First-principles data

ordered Ta₁.₅Nb₀.₅C (Pm) by GGA-PBEsol → formation energy per atom -0.64 eV per atom
MgZrIn₆ (P4/mmm) by r²SCAN → resistivity ρ at 300 K 24.6 μΩ cm
Cu₂SnSiO₆ (Pmm2) by PBEsol+DMFT (remark: not the ground state) → maximum long-time d-shell magnetic moment in the paramagnetic phase 0.868 Bohr magnetons, maximum equal-time d-shell moment 0.944 Bohr magnetons
TaGeP (P4/nmm) by r²SCAN → near-Fermi-level density of states (DOS, window half-width ≈ 0.2 eV) 0.213 states/eV per atom
Ag₂Pb₂BrCl₅ (Cm) by HSEsol → bulk elastic modulus 18 GPa
WTiS₂Se₂ (P3m1) by PBEsol+DMFT → calculated band-gap energy 0.00 eV
Cd2TaAlB8 (P6/mmm) by r2SCAN+SOC → atomic volume 10.1 Å3/atom
BaSrAgBi (F4̄3m) by r²SCAN (remark: doubtful: the gap is so narrow that the bands may be inverted) → directional harmonic mean hole mass ⟨1/mh*⟩⁻¹ 0.186 m_e
Ta₂Nb₂CN (P3m1), (112̄0) biaxial strain, ε = +1% by r²SCAN → min. optical phonon freq. at Γ (imag. as negative) 69.10 cm⁻¹
InGaP₂O₈ (C2) by HSE06 → calculated min. direct gap 5.722 eV
In4AlGaN6 (Pm) by HSE06 → formation energy per atom -0.22 eV per atom
CaPdAlSi₂ (I4̄m2), (100) biaxial strain, ε = +2.4% by optB88-vdW → atomic volume 18.3 Å3/atom